At the r2SCAN on HSE06 geometries level, the Cu_Ga defect in gallium phosphide (GaP) (charge -1, spin 1/2, about C1 symmetry, nucleus: P with 1 Cu at 2.29 Å and 3 Ga at 2.33 to 2.36 Å, 2.29 Å from the atom with the most spin) (remark: the isotropic part lacks core polarization) shows an isotropic ³¹P hyperfine coupling a of 104 MHz and an axial ³¹P hyperfine coupling b (A∥ = a + 2b) of 35.3 MHz.